amorphous SiO2 with 4.1 OH per nm², band of the bend of OH bonded to Si (the highest in wavenumber of 3 such; one mode per cell) at the reacting site before the step O-H* + O-Hf(OH)3* → (O)2Hf(OH)2* + H2O (earlier: HfCl4 binds at O-H and loses Cl as HCl, then H2O replaces the grafted group's Cl with OH, releasing HCl (three times)), 1.5 nm² cell by rev-vdW-DF2 (remark: such values missed their lab check in r2SCAN+rVV10; one small patch, and a learned potential made the glass) -> band position (harmonic approximation) 1112 cm-1